As8Fe10Mn3Sc3 in No. 99; r²SCAN; atomic volume: 15 Å^3/atom
Cs3Sb in No. 176; r2SCAN+rVV10; net magnetization: 0.0 μB per atom
Cl2Mn in No. 58, transition: Néel; r2SCAN+U+rVV10 fit to orders, mean field; MFA antiferromagnetic transition temperature T_N by energy-mapping analysis: 137 K
BaGa2Se6Sn in No. 1; HSEsol; net magnetization: 0.0 μB per atom
Co2Fe3Ga in No. 99; r²SCAN; maximum local magnetic moment: 2.97 Bohr magnetons; magnetization: 1.84 T; absolute value of the spin polarization at EF: 27 %; E(lowest non-FM order) − E(FM): 61 meV per magnetic atom
CdCrO4 in No. 141; PBE; ΔEf: -1.5 eV per atom
AlF4In in No. 127; HSE06; computed direct gap Eg^dir: 4.00 eV
RbV2HTe2 in P4/mmm; r²SCAN; maximum local magnetic moment: 1.86 Bohr magnetons; magnetization: 0.00 T; E(lowest non-FM order) − E(FM): -305 meV per magnetic atom